Relaxed structures from a DFT study of interstitial Ta in B4C (Cm)

They can include metastable forms and reference structures, such as a clean host or a free molecule. Learned potentials proposed many of the starting structures, and made any amorphous part.

A periodic cell (B96C24Ta, charge -2, net moment 1 μB), relaxed in r2SCAN with forces of up to 0.54 eV/Å left:
121
Lattice="-4.8622 0 8.8409 -8.7521 -5.594 -0.0004 8.7521 -5.594 0.0004" pbc="T T T"
B 0.001 -5.588 0.01
B 4.401 -2.816 0.011
B 0.914 -9.727 0.477
B -3.496 -6.961 0.51
B 0.883 -7.015 0.532
B 5.224 -6.975 0.485
B -3.492 -4.254 0.473
B 0.887 -4.152 0.538
B 5.275 -4.242 0.533
B 0.934 -1.442 0.497
B -6.282 -4.678 1.245
B -1.989 -1.958 1.218
B -0.547 -1.009 1.186
B -1.974 -7.491 1.336
B -6.334 -6.508 1.321
B 2.379 -6.491 1.349
B -1.992 -3.735 1.326
B -0.481 -10.294 1.418
B -1.953 -9.29 1.363
B -4.928 -7.495 1.419
B 3.786 -7.507 1.393
B -0.557 -6.493 1.441
B -0.555 -4.684 1.436
B 2.393 -4.691 1.354
B -4.913 -3.715 1.369
B 3.817 -3.705 1.437
B 1.18 -9.63 2.179
B 5.278 -7.014 2.221
B -3.438 -4.243 2.234
B -7.805 -6.983 2.314
B -3.42 -6.975 2.259
B 0.947 -6.996 2.297
B 0.958 -4.152 2.295
B 5.32 -4.202 2.27
B -6.731 -5.541 2.701
B -2.53 -8.372 2.802
B 1.845 -5.582 2.799
B -2.58 -2.847 2.765
B -4.346 -8.39 2.902
B 0.031 -5.581 2.907
B -4.375 -2.816 2.877
C 5.368 -5.623 3.006
B -8.323 -5.24 3
C 1.053 -8.336 3.083
C -3.285 -5.596 3.076
C 1.093 -2.802 3.101
Ta -1.316 -0.676 3.216
B -4.599 -5.594 3.608
B -0.255 -2.464 3.648
B -0.265 -8.786 3.73
B 4.17 -5.631 3.783
C -1.672 -8.323 4.11
C -5.93 -5.574 4.103
C 2.764 -5.592 4.117
C -1.691 -2.821 4.088
C -8.99 -4.661 4.248
C -5.078 -8.382 4.406
B 1.917 -8.381 4.414
B -2.442 -5.575 4.428
C -0.703 -5.584 4.396
C -5.094 -2.795 4.408
B 1.944 -2.804 4.405
B 5.898 -5.639 4.598
B -1.693 -9.752 4.862
B -5.966 -6.95 4.942
B -1.593 -7.012 4.929
B -1.572 -4.152 4.934
B 2.778 -6.955 4.97
B -5.941 -4.212 4.959
B 2.808 -4.227 4.96
B -1.836 -1.544 5.105
B -8.926 -6.617 5.709
B -4.456 -9.251 5.807
B -7.435 -7.509 5.843
B -4.457 -7.469 5.769
B -0.077 -6.499 5.76
B -8.728 -4.713 5.793
B -0.061 -4.697 5.755
B -4.439 -3.684 5.788
B -4.501 -1.908 5.842
B -3.069 -10.243 5.923
B 1.344 -7.49 5.866
B -3.024 -6.479 5.862
B -3.01 -4.67 5.867
B -7.362 -3.7 5.94
B 1.364 -3.709 5.856
B -3.156 -0.939 6.025
B -1.507 -9.779 6.657
B -5.906 -6.95 6.69
B -1.504 -7.015 6.682
B 2.845 -6.966 6.723
B -5.854 -4.211 6.711
B -1.49 -4.177 6.696
B 2.873 -4.2 6.698
B -1.555 -1.47 6.746
B -9.388 -5.621 7.148
B -5.023 -8.358 7.219
B -0.622 -5.597 7.202
B -5.013 -2.798 7.248
B -6.801 -8.386 7.325
B -11.184 -5.6 7.337
B -2.416 -5.594 7.33
B -6.784 -2.796 7.336
C -1.364 -8.396 7.498
C -5.736 -5.583 7.53
C 3.027 -5.568 7.518
C -1.337 -2.846 7.564
B -2.71 -8.39 7.947
B -7.104 -5.603 7.922
B 1.688 -5.594 8
B -2.685 -2.805 7.98
C -4.042 -8.356 8.474
C -8.435 -5.621 8.457
C 0.341 -5.601 8.489
C -4.021 -2.811 8.489
C -7.493 -8.389 8.82
B -0.492 -8.408 8.799
B -13.551 -5.577 8.794
C -11.83 -5.579 8.794
C -3.125 -5.584 8.821
C -7.527 -2.83 8.778

A periodic cell (B96C24Ta, charge -2, net moment 3 μB), relaxed in r2SCAN with forces of up to 0.52 eV/Å left:
121
Lattice="-4.8622 0 8.8409 -8.7521 -5.594 -0.0004 8.7521 -5.594 0.0004" pbc="T T T"
B -4.357 -8.405 0.009
B 0 -5.587 0.013
B 0.908 -9.718 0.477
B -3.493 -6.96 0.512
B 0.881 -7.012 0.536
B 5.203 -6.971 0.486
B -3.496 -4.254 0.489
B 5.27 -4.239 0.526
B 0.884 -4.15 0.54
B 0.953 -1.436 0.489
B -6.275 -4.686 1.244
B -1.998 -1.945 1.222
B -0.545 -1.005 1.157
B -1.973 -7.492 1.336
B -6.335 -6.498 1.328
B -1.998 -3.733 1.324
B -0.487 -10.282 1.407
B -1.961 -9.293 1.353
B -4.927 -7.487 1.422
B 3.776 -7.51 1.401
B -0.559 -6.491 1.443
B 2.375 -6.489 1.357
B -0.559 -4.68 1.437
B 2.39 -4.687 1.359
B -4.915 -3.717 1.373
B 3.813 -3.701 1.433
B 1.189 -9.612 2.16
B 5.263 -6.997 2.219
B -3.434 -4.237 2.241
B -7.795 -6.983 2.286
B -3.418 -6.974 2.261
B 0.942 -6.993 2.303
B 5.313 -4.202 2.262
B 0.948 -4.146 2.298
B -6.763 -5.531 2.713
B -2.527 -8.38 2.796
B 1.845 -5.577 2.805
B -2.567 -2.839 2.773
B -4.345 -8.388 2.899
B 0.029 -5.578 2.909
B -4.375 -2.811 2.882
C 5.342 -5.605 3.002
B -8.369 -5.205 2.96
C 1.062 -8.337 3.085
C -3.285 -5.596 3.079
C 1.073 -2.787 3.101
Ta -1.32 -0.677 3.138
B -4.604 -5.585 3.601
B -0.24 -8.818 3.72
B -0.251 -2.441 3.698
B 4.185 -5.644 3.858
C -1.648 -8.349 4.102
C -5.938 -5.573 4.097
C 2.759 -5.593 4.122
C -1.674 -2.831 4.104
C -9.035 -4.724 4.263
C -5.077 -8.38 4.4
B 1.921 -8.382 4.419
B -2.441 -5.588 4.429
C -0.703 -5.591 4.396
C -5.091 -2.797 4.407
B 1.943 -2.796 4.4
B 5.901 -5.657 4.585
B -1.715 -9.765 4.875
B -1.58 -7.026 4.927
B -5.961 -6.947 4.939
B -1.577 -4.165 4.942
B 2.77 -6.952 4.976
B -5.938 -4.214 4.96
B 2.804 -4.226 4.956
B -1.795 -1.529 5.097
B -4.453 -9.252 5.8
B -7.426 -7.502 5.845
B -4.454 -7.47 5.766
B -8.907 -6.593 5.757
B -0.073 -6.503 5.76
B -8.725 -4.725 5.797
B -0.061 -4.701 5.756
B -4.439 -3.692 5.789
B -4.495 -1.916 5.832
B -3.061 -10.249 5.919
B 1.344 -7.493 5.869
B -3.017 -6.493 5.859
B -3.011 -4.682 5.867
B -7.366 -3.7 5.937
B 1.362 -3.706 5.853
B -3.141 -0.961 6
B -1.509 -9.783 6.666
B -1.501 -7.022 6.681
B 2.848 -6.967 6.72
B -5.9 -6.948 6.689
B -5.857 -4.214 6.712
B -1.489 -4.182 6.697
B 2.872 -4.197 6.692
B -1.535 -1.464 6.743
B -5.019 -8.359 7.216
B -9.389 -5.624 7.176
B -0.62 -5.601 7.202
B -5.011 -2.8 7.246
B -6.8 -8.385 7.321
B -11.183 -5.606 7.335
B -2.413 -5.6 7.332
B -6.783 -2.795 7.341
C -1.36 -8.403 7.499
C -5.736 -5.584 7.532
C 3.027 -5.566 7.509
C -1.337 -2.842 7.554
B -2.707 -8.389 7.948
B -7.102 -5.594 7.934
B 1.69 -5.603 8.005
B -2.684 -2.798 7.98
C -4.039 -8.352 8.474
C -8.43 -5.614 8.472
C 0.339 -5.602 8.489
C -4.019 -2.81 8.489
C -7.498 -8.383 8.812
B -0.493 -8.405 8.805
B -13.542 -5.575 8.777
C -11.833 -5.578 8.785
C -3.126 -5.585 8.824
C -7.523 -2.827 8.788

A periodic cell (B96C24Ta, charge +4, net moment 1 μB), relaxed in r2SCAN with forces of up to 0.34 eV/Å left:
121
Lattice="-4.8622 0 8.8409 -8.7521 -5.594 -0.0004 8.7521 -5.594 0.0004" pbc="T T T"
B -0.002 -5.598 0.003
B 0.927 -9.751 0.485
B 0.88 -7.022 0.508
B 5.279 -6.92 0.529
B 0.87 -4.167 0.535
B 5.253 -4.246 0.528
B 0.961 -1.448 0.51
B -3.474 -6.994 0.55
Ta -5.585 -5.433 0.606
B -3.453 -4.175 0.554
B -2.002 -9.297 1.321
B -1.97 -7.498 1.344
B 2.402 -6.468 1.333
B -1.984 -1.904 1.333
B -0.633 -10.329 1.407
B 3.851 -7.39 1.439
B -0.56 -6.521 1.434
B 2.387 -4.698 1.353
B -1.967 -3.708 1.378
B 3.827 -3.743 1.449
B -0.591 -0.925 1.419
B -4.862 -7.581 1.52
B -0.561 -4.712 1.454
B -4.868 -3.516 1.567
B -6.424 -6.951 1.742
B -6.511 -3.867 1.924
B 0.749 -9.877 2.299
B -3.398 -9.817 2.287
B -3.37 -6.979 2.323
B 0.966 -7.015 2.253
B 5.368 -6.936 2.286
B -3.386 -4.197 2.335
B 0.953 -4.203 2.284
B 0.832 -1.491 2.324
B -2.468 -8.402 2.797
B -6.877 -5.625 2.817
B 1.841 -5.604 2.807
B -2.498 -2.772 2.811
B -8.789 -5.664 2.921
B 0.041 -5.617 2.94
C 1.346 -8.473 2.953
B -4.274 -8.415 2.976
B -4.262 -2.742 2.99
C -3.304 -5.59 3.115
C 5.479 -5.582 3.093
C 1.089 -2.865 3.128
B -0.083 -8.409 3.361
B 4.134 -5.589 3.586
B -0.244 -2.841 3.618
B -4.613 -5.611 3.708
C -1.41 -8.387 4.012
C -5.983 -5.604 4.128
C 2.791 -5.603 4.083
C -1.585 -2.801 4.096
B -2.406 -11.18 4.393
C -5.059 -8.402 4.416
C -9.446 -5.617 4.402
B -2.409 -5.605 4.428
C -0.684 -5.6 4.41
B -6.761 -2.824 4.434
C -5.033 -2.79 4.43
B 1.963 -2.814 4.435
B -1.49 -9.736 4.888
B -1.509 -7.046 4.92
B 2.825 -6.955 4.943
B 2.827 -4.248 4.948
B -1.547 -1.448 4.932
B -5.938 -6.968 4.972
B -5.914 -4.249 4.979
B -1.553 -4.164 4.956
B -2.978 -10.227 5.765
B -4.423 -9.293 5.761
B -4.423 -7.497 5.775
B 1.366 -7.495 5.825
B -8.799 -6.525 5.77
B -2.988 -6.528 5.842
B -0.037 -6.498 5.771
B -8.783 -4.7 5.753
B -0.041 -4.699 5.775
B -4.411 -3.711 5.79
B -4.423 -1.9 5.772
B -3 -0.923 5.787
B -7.378 -7.5 5.862
B -2.994 -4.699 5.859
B -7.373 -3.718 5.851
B 1.376 -3.713 5.856
B -1.473 -9.731 6.644
B -5.872 -6.978 6.711
B -1.477 -7.024 6.685
B 2.876 -6.983 6.679
B -5.863 -4.225 6.713
B -1.483 -4.177 6.699
B 2.889 -4.228 6.686
B -1.498 -1.448 6.67
B -4.994 -8.401 7.217
B -11.258 -5.577 7.168
B -9.38 -5.595 7.172
B -0.623 -5.599 7.218
B -4.991 -2.797 7.225
B -6.785 -8.405 7.319
B -2.407 -5.605 7.322
B -6.79 -2.802 7.31
C -1.353 -8.399 7.53
C -5.763 -5.602 7.543
C 2.917 -5.61 7.475
C -1.368 -2.795 7.532
B -2.72 -8.325 7.942
B 1.581 -5.584 7.935
B -7.108 -5.597 8.007
B -2.722 -2.861 7.972
C -4.043 -8.381 8.502
C -12.19 -5.56 8.49
C -8.456 -5.581 8.538
C 0.294 -5.585 8.523
C -4.046 -2.81 8.515
B 3.795 -5.628 8.744
C -7.513 -8.408 8.803
B -0.475 -8.327 8.837
C -3.13 -5.594 8.81
C -7.511 -2.779 8.807
B -0.484 -2.834 8.838

A periodic cell (B96C24Ta, charge +5), relaxed in r2SCAN with forces of up to 0.41 eV/Å left:
121
Lattice="-4.8622 0 8.8409 -8.7521 -5.594 -0.0004 8.7521 -5.594 0.0004" pbc="T T T"
B 0.917 -9.752 0.498
B 0.871 -7.021 0.512
B 5.252 -6.933 0.527
B 5.255 -4.257 0.526
B 0.87 -4.172 0.511
B 0.929 -1.442 0.498
B -3.489 -7.004 0.561
B -3.486 -4.189 0.562
Ta -5.605 -5.596 0.709
B -2.01 -9.28 1.314
B 2.397 -6.478 1.338
B 2.398 -4.714 1.337
B -2.011 -1.911 1.312
B -0.654 -10.304 1.39
B -1.979 -7.483 1.357
B 3.837 -7.414 1.449
B -0.564 -6.5 1.445
B -0.563 -4.689 1.443
B -1.98 -3.711 1.359
B -0.656 -0.89 1.392
B 3.837 -3.773 1.451
B -4.874 -7.628 1.56
B -4.875 -3.557 1.565
B -6.524 -7.257 1.93
B -6.52 -3.924 1.935
B 0.718 -9.837 2.297
B -3.381 -6.985 2.344
B 0.968 -7.004 2.258
B -3.38 -4.204 2.343
B 0.966 -4.185 2.257
B 5.366 -4.237 2.29
B -3.386 -1.358 2.29
B 0.713 -1.358 2.298
B -2.46 -8.407 2.804
B -6.907 -5.597 2.845
B 1.85 -5.593 2.81
B -2.459 -2.781 2.805
B -8.835 -5.594 2.938
C 1.338 -8.459 2.959
B -4.25 -8.434 2.999
B 0.049 -5.595 2.954
B -4.249 -2.758 3.001
C 1.338 -2.728 2.958
C -3.314 -5.594 3.124
C 5.489 -5.594 3.092
B -0.076 -8.406 3.409
B -0.077 -2.79 3.403
B 4.144 -5.594 3.585
B -4.621 -5.595 3.728
C -1.416 -8.387 4.024
C -1.415 -2.802 4.023
C -5.998 -5.596 4.135
C 2.799 -5.595 4.08
B -6.762 -8.373 4.436
C -5.034 -8.401 4.432
B -11.159 -5.596 4.399
C -9.453 -5.594 4.418
B -2.4 -5.597 4.425
C -0.677 -5.595 4.411
B -6.762 -2.818 4.437
C -5.032 -2.793 4.434
B -1.505 -9.732 4.908
B -1.508 -7.04 4.923
B 2.827 -6.949 4.942
B -1.508 -4.152 4.924
B 2.831 -4.24 4.94
B -1.504 -1.46 4.906
B -5.924 -6.949 4.988
B -5.921 -4.243 4.988
B -2.986 -10.243 5.778
B -4.421 -9.291 5.772
B -4.413 -7.485 5.788
B 1.368 -7.487 5.825
B -8.79 -6.509 5.771
B -2.979 -6.513 5.842
B -0.033 -6.496 5.771
B -8.789 -4.688 5.768
B -2.979 -4.677 5.84
B -0.032 -4.699 5.77
B -4.413 -3.711 5.791
B 1.369 -3.703 5.828
B -4.422 -1.903 5.771
B -2.985 -0.95 5.78
B -7.378 -7.482 5.853
B -7.379 -3.709 5.855
B -1.485 -9.735 6.659
B -5.873 -6.971 6.72
B -1.473 -7.021 6.684
B 2.878 -6.976 6.677
B -5.874 -4.222 6.72
B -1.472 -4.17 6.684
B 2.879 -4.217 6.675
B -1.484 -1.459 6.657
B -4.998 -8.396 7.223
B -11.245 -5.597 7.184
B -9.392 -5.597 7.183
B -0.618 -5.596 7.212
B -5 -2.795 7.225
B -6.797 -8.397 7.309
B -2.4 -5.596 7.311
B -6.799 -2.797 7.309
C -1.368 -8.396 7.529
C 2.915 -5.596 7.466
C -1.369 -2.797 7.529
C -5.789 -5.598 7.554
B -2.729 -8.332 7.949
B 1.577 -5.593 7.931
B -2.732 -2.866 7.944
B -7.134 -5.597 8.031
C -4.049 -8.386 8.515
C -12.174 -5.596 8.521
C 0.291 -5.595 8.526
C -4.051 -2.806 8.515
C -8.493 -5.596 8.558
B 3.79 -5.599 8.729
C -7.531 -8.404 8.797
B -0.496 -8.342 8.837
B -4.869 -5.597 8.838
C -3.133 -5.594 8.8
B -0.496 -2.85 8.835
C -7.533 -2.786 8.797

A periodic cell (B252C63Ta, charge +2, net moment 1 μB), relaxed in r2SCAN with forces of up to 0.31 eV/Å left:
316
Lattice="1.4589 0 13.2618 -10.6971 -8.391 -4.4211 10.6971 -8.391 4.4211" pbc="T T T"
B -8.288 -9.286 -3.087
B -8.315 -7.495 -3.064
B -5.372 -9.772 -2.147
B -5.375 -7.021 -2.147
B -4.503 -11.2 -1.628
B -8.863 -8.383 -1.611
B -4.501 -5.599 -1.632
B -6.297 -11.191 -1.525
B -6.298 -5.596 -1.513
C -5.238 -8.397 -1.323
B -2.213 -11.193 -0.851
B -2.217 -5.614 -0.873
B -6.574 -8.379 -0.841
C -3.552 -11.195 -0.343
C -7.918 -8.38 -0.333
C -3.549 -5.599 -0.344
C -2.639 -13.996 -0.022
B -0.002 -11.21 0.004
B -4.367 -8.394 -0.003
C -2.644 -8.413 -0.024
C -2.649 -2.801 -0.036
B -0.006 -0.017 0.012
B 0.853 -15.362 0.541
B -3.487 -12.556 0.518
B 0.874 -12.641 0.534
B -3.506 -9.839 0.522
B 0.872 -9.775 0.524
B -7.866 -9.724 0.535
B 0.904 -7.062 0.462
B -7.875 -7.019 0.535
B -3.496 -6.96 0.521
B -3.519 -4.24 0.51
B 0.866 -4.185 0.491
B 0.887 -1.451 0.521
B -1.988 -13.1 1.347
B -6.345 -10.26 1.337
B 2.381 -10.302 1.346
B -1.996 -9.315 1.341
B -1.99 -7.521 1.325
B -0.558 -6.564 1.325
B -6.363 -6.487 1.347
B 2.408 -6.517 1.298
B 2.395 -4.721 1.323
B -2.016 -3.722 1.333
B -2.028 -1.925 1.325
B -2.005 -14.899 1.358
B -0.57 -12.115 1.438
B 2.383 -12.101 1.351
B -0.575 -10.301 1.433
B -4.936 -9.288 1.423
B -4.938 -7.478 1.432
B -0.582 -4.731 1.383
B -0.586 -15.895 1.469
B -0.574 -0.954 1.484
B 0.994 -7.081 2.198
B 0.963 -4.195 2.213
B 0.954 -15.355 2.284
B -3.422 -12.568 2.27
B 0.946 -12.622 2.28
B 5.322 -12.567 2.272
B -3.434 -9.825 2.271
B 0.94 -9.789 2.272
B 5.318 -9.816 2.269
B -7.763 -9.725 2.289
B -7.798 -7.002 2.282
B -3.415 -6.972 2.273
B 5.316 -6.972 2.269
B -3.455 -4.222 2.261
B 5.314 -4.229 2.274
B 0.992 -1.432 2.278
B -2.563 -13.989 2.797
B 1.82 -11.2 2.796
B -2.553 -8.414 2.787
B 6.187 -8.392 2.786
B -0.009 -5.787 2.757
B 1.837 -5.636 2.753
B -2.613 -2.776 2.752
B 0.019 -11.205 2.912
B -4.349 -8.393 2.905
B 4.393 -8.395 2.898
C 1.07 -13.996 3.113
C -3.291 -11.198 3.094
C 5.447 -11.191 3.092
C -7.664 -8.366 3.112
C 1.059 -8.404 3.08
C -3.308 -5.584 3.091
C 5.442 -5.6 3.104
C 1.049 -2.823 3.081
B -0.415 -2.257 3.092
B -0.274 -13.958 3.589
B -4.618 -11.193 3.602
B 4.103 -11.187 3.57
B -0.285 -8.459 3.567
B -9.008 -8.369 3.595
B 8.471 -8.378 3.555
B -4.649 -5.605 3.577
B 4.1 -5.606 3.579
C -1.619 -2.612 4
C -1.614 -13.98 4.087
C -5.955 -11.178 4.1
C 2.768 -11.189 4.084
C -1.624 -8.491 4.091
C 7.137 -8.386 4.073
C -5.985 -5.594 4.087
C 2.752 -5.589 4.083
C -0.749 -6.018 4.163
B 1.944 -13.983 4.431
C 3.677 -13.981 4.4
B -2.441 -11.216 4.428
C -0.702 -11.211 4.409
B 6.312 -11.185 4.408
B -6.8 -8.384 4.434
C -5.07 -8.389 4.402
B 1.932 -8.396 4.409
C 3.668 -8.389 4.388
B 6.324 -5.596 4.418
B -2.366 -5.519 4.364
Ta -0.04 -4.183 4.439
B 1.961 -2.758 4.421
C 3.687 -2.794 4.389
B 2.814 -12.544 4.949
B 2.809 -9.826 4.942
B 7.177 -9.739 4.926
B -1.568 -7.125 4.89
B 2.813 -6.963 4.943
B 7.187 -7.032 4.947
B -1.566 -12.633 4.957
B -5.927 -9.821 4.954
B -1.574 -9.809 4.957
B -5.931 -6.952 4.954
B 2.877 -4.222 4.963
B -2.007 -3.825 4.998
B 0.008 -6.434 5.693
B -0.048 -15.855 5.79
B 4.321 -13.079 5.765
B -0.054 -12.1 5.776
B 5.736 -12.092 5.843
B -0.054 -10.303 5.774
B 5.734 -10.266 5.841
B -4.418 -9.292 5.772
B 1.363 -9.303 5.849
B 4.314 -9.274 5.758
B -4.419 -7.491 5.767
B 1.372 -7.493 5.84
B 4.313 -7.474 5.767
B -2.988 -6.508 5.842
B 5.774 -4.679 5.843
B 4.391 -3.662 5.755
B -0.05 -0.875 5.796
B 1.38 -14.885 5.868
B 1.373 -13.075 5.863
B -3.016 -12.114 5.859
B -3.011 -10.301 5.865
B -7.373 -9.299 5.863
B -7.374 -7.482 5.865
B 5.742 -6.497 5.851
B -3.062 -4.699 5.865
B 1.398 -1.846 5.886
B 1.533 -3.638 6.021
B 0.362 -4.786 6.358
B -1.367 -4.116 6.642
B -1.494 -12.618 6.705
B 2.889 -12.553 6.699
B -5.856 -9.813 6.699
B -1.491 -9.777 6.7
B 2.881 -9.801 6.693
B 7.242 -9.747 6.678
B -5.856 -6.967 6.704
B -1.483 -7.009 6.686
B 7.25 -7.013 6.698
B 2.867 -6.936 6.697
B 3.034 -4.204 6.712
B 3.769 -13.975 7.215
B -0.616 -11.199 7.222
B -4.978 -8.392 7.219
B 3.748 -8.371 7.208
B 3.837 -2.76 7.216
B 1.973 -13.978 7.335
B -2.415 -11.198 7.332
B 6.31 -11.181 7.31
B -6.779 -8.397 7.33
B 1.954 -8.378 7.327
B -2.428 -5.609 7.311
B 6.329 -5.589 7.323
B 10.724 -8.362 7.38
B -0.652 -5.628 7.383
B 2.062 -2.725 7.381
C -1.359 -13.982 7.542
C -5.731 -11.191 7.516
C 3.012 -11.177 7.519
C -1.355 -8.386 7.513
C 7.384 -8.389 7.525
C -5.741 -5.59 7.523
C 2.904 -5.55 7.512
C -1.344 -2.776 7.527
B 1.391 -5.407 7.683
B 1.669 -11.185 7.999
B -2.695 -8.401 8
B 6.035 -8.373 8.001
C 0.333 -11.203 8.509
C -4.034 -8.399 8.509
C 4.697 -8.385 8.498
C 0.281 -5.662 8.644
C 1.25 -13.989 8.828
B -4.865 -11.196 8.838
C -3.134 -11.199 8.821
B 3.877 -11.184 8.841
C 5.606 -11.179 8.811
C -7.511 -8.412 8.829
C 1.239 -8.397 8.826
B -4.869 -5.597 8.843
C -3.137 -5.599 8.812
B 3.785 -5.595 8.829
C 5.578 -5.59 8.799
C 1.276 -2.793 8.838
B -0.483 -13.991 8.854
B -0.491 -8.407 8.852
B 8.241 -8.344 8.853
C 10.003 -8.342 8.857
B -0.47 -2.793 8.851
B 0.392 -15.425 9.378
B -3.994 -12.634 9.364
B 0.386 -12.556 9.376
B 4.747 -12.625 9.365
B -3.987 -9.761 9.367
B 0.381 -9.842 9.368
B 4.747 -9.743 9.364
B 9.134 -9.727 9.382
B -3.99 -7.038 9.367
B 0.385 -6.991 9.419
B 4.733 -7.014 9.351
B 9.132 -6.924 9.383
B 0.378 -4.253 9.386
B -3.992 -4.163 9.365
B 4.737 -4.17 9.355
B 0.397 -1.358 9.376
B 1.9 -14.891 10.196
B 1.894 -13.091 10.196
B -2.485 -12.103 10.19
B 6.23 -12.071 10.186
B -2.482 -10.305 10.187
B 6.261 -10.273 10.184
B 1.887 -9.306 10.186
B 1.89 -7.513 10.198
B -2.476 -6.506 10.188
B 6.249 -6.485 10.174
B -2.479 -4.697 10.184
B 6.253 -4.7 10.177
B 1.893 -3.697 10.197
B 1.9 -1.893 10.205
B -1.055 -14.904 10.283
B -1.057 -13.087 10.285
B 3.31 -12.097 10.279
B -5.427 -10.288 10.274
B 3.31 -10.283 10.278
B -1.063 -9.325 10.28
B 7.683 -9.272 10.288
B -1.066 -7.517 10.294
B 7.68 -7.457 10.284
B -5.433 -6.506 10.278
B 3.293 -6.509 10.273
B 3.299 -4.686 10.275
B -1.061 -3.697 10.276
B -1.054 -1.883 10.279
B 0.463 -15.416 11.127
B 0.459 -12.574 11.125
B 4.82 -12.608 11.121
B 0.455 -9.837 11.118
B 4.831 -9.763 11.114
B 9.207 -9.787 11.135
B 0.45 -7.008 11.134
B 4.825 -7.016 11.1
B 9.204 -6.95 11.132
B 0.456 -4.222 11.115
B 4.826 -4.176 11.104
B 0.458 -1.377 11.126
B 1.335 -13.996 11.642
B 5.709 -11.185 11.635
B 1.329 -8.422 11.636
B 5.699 -5.596 11.623
B 1.329 -2.8 11.64
B 10.084 -8.371 11.653
B 3.913 -5.596 11.726
B -0.464 -2.799 11.744
B -0.46 -13.996 11.753
B 3.908 -11.19 11.751
B -0.467 -8.42 11.756
B 8.284 -8.374 11.757
C 0.592 -11.207 11.948
C 4.977 -8.387 11.93
C 0.585 -5.607 11.917
B 3.614 -13.993 12.422
B 8.013 -11.184 12.444
B 3.63 -8.423 12.382
B 7.99 -5.586 12.423
B 3.621 -2.814 12.393
C 2.277 -14.011 12.941
C 6.665 -11.194 12.921
C 2.298 -8.434 12.902
C 11.043 -8.39 12.932
C 6.647 -5.598 12.915
C 2.286 -2.807 12.93
C 3.19 -11.205 13.243
C 7.568 -8.389 13.24
B 1.466 -5.62 13.209
C 3.199 -5.61 13.206
B 5.839 -8.396 13.253
B 6.71 -9.83 13.784
B 6.71 -6.957 13.78
B 8.217 -9.29 14.606
B 8.216 -7.491 14.607
B 5.262 -13.082 14.699
B 5.262 -9.308 14.687
B 5.275 -7.494 14.68
B 5.262 -3.713 14.691
C 11.287 -8.403 16.384

A periodic cell (B96C24Ta, charge -1), relaxed in r2SCAN with forces of up to 0.39 eV/Å left:
121
Lattice="-4.8622 0 8.8409 -8.7521 -5.594 -0.0004 8.7521 -5.594 0.0004" pbc="T T T"
B -4.351 -8.41 0.017
B -0.001 -5.588 0.008
B 0.927 -9.716 0.469
B -3.496 -6.961 0.516
B 0.876 -7.015 0.53
B 5.217 -6.961 0.496
B -3.485 -4.248 0.479
B 0.879 -4.152 0.534
B 5.272 -4.244 0.543
B 0.945 -1.441 0.485
B -6.282 -4.675 1.242
B -1.987 -1.956 1.232
B -0.493 -0.979 1.196
B -1.976 -7.493 1.342
B -6.321 -6.499 1.326
B 2.367 -6.49 1.348
B -1.993 -3.738 1.336
B -0.476 -10.28 1.396
B -1.955 -9.295 1.369
B -4.925 -7.496 1.426
B 3.777 -7.504 1.394
B -0.565 -6.494 1.44
B -0.561 -4.685 1.435
B 2.385 -4.69 1.351
B -4.914 -3.711 1.37
B 3.813 -3.708 1.443
B 1.169 -9.635 2.173
B 5.26 -7.009 2.241
B -3.441 -4.247 2.236
B -7.78 -6.99 2.307
B -3.42 -6.975 2.266
B 0.934 -7 2.295
B 0.948 -4.151 2.287
B 5.317 -4.203 2.291
B -6.741 -5.547 2.705
B -2.531 -8.372 2.814
B 1.816 -5.582 2.791
B -2.594 -2.859 2.777
B -4.348 -8.389 2.909
B 0.016 -5.582 2.907
B -4.382 -2.821 2.88
B -8.345 -5.256 2.98
C 1.048 -8.341 3.077
C -3.289 -5.597 3.081
C 5.369 -5.622 3.082
C 1.084 -2.799 3.105
Ta -1.35 -0.741 3.166
B -4.601 -5.597 3.616
B -0.289 -2.539 3.614
B -0.273 -8.787 3.716
B 4.077 -5.634 3.663
C -1.664 -8.313 4.119
C -5.937 -5.575 4.101
C 2.731 -5.587 4.111
C -1.704 -2.838 4.096
C -8.998 -4.677 4.218
C -5.082 -8.384 4.405
B 1.91 -8.383 4.41
B -2.447 -5.577 4.433
C -0.708 -5.582 4.401
C -5.097 -2.796 4.402
B 1.938 -2.804 4.41
B 6.002 -5.632 4.622
B -1.664 -9.726 4.88
B -5.967 -6.951 4.944
B -1.59 -7.003 4.934
B -1.582 -4.16 4.946
B 2.782 -6.961 4.962
B -5.946 -4.212 4.956
B 2.807 -4.223 4.958
B -1.793 -1.549 5.11
B -8.907 -6.613 5.723
B -4.452 -9.262 5.798
B -7.427 -7.509 5.846
B -4.454 -7.474 5.768
B -0.077 -6.492 5.763
B -8.738 -4.71 5.774
B -0.065 -4.694 5.759
B -4.442 -3.684 5.783
B -4.489 -1.901 5.827
B -3.056 -10.252 5.925
B 1.344 -7.481 5.864
B -3.025 -6.483 5.866
B -3.018 -4.673 5.873
B -7.37 -3.69 5.928
B 1.36 -3.71 5.858
B -3.13 -0.934 6.024
B -1.494 -9.774 6.664
B -5.9 -6.954 6.691
B -1.501 -7.013 6.686
B 2.852 -6.963 6.714
B -5.861 -4.209 6.708
B -1.495 -4.177 6.703
B 2.872 -4.202 6.698
B -1.537 -1.47 6.751
B -5.018 -8.364 7.217
B -9.373 -5.617 7.152
B -0.625 -5.593 7.208
B -5.011 -2.794 7.238
B -6.799 -8.388 7.33
B -11.162 -5.598 7.341
B -2.419 -5.595 7.334
B -6.783 -2.788 7.333
C -1.354 -8.394 7.501
C -5.733 -5.583 7.525
C 3.029 -5.575 7.519
C -1.336 -2.841 7.569
B -2.702 -8.373 7.944
B -7.091 -5.607 7.946
B 1.681 -5.576 7.98
B -2.686 -2.823 7.98
C -4.036 -8.352 8.469
C -8.426 -5.613 8.463
C 0.342 -5.594 8.495
C -4.024 -2.81 8.485
C -7.495 -8.392 8.826
B -0.488 -8.399 8.805
B -13.535 -5.563 8.784
C -11.812 -5.579 8.796
C -3.13 -5.585 8.822
C -7.512 -2.802 8.79
